Calculated properties

The (11-20) facet of AuBa3 in R-3m (t_film = 13.8 Å) was studied in PBEsol, where its E_vac − EF equals 2.48 eV.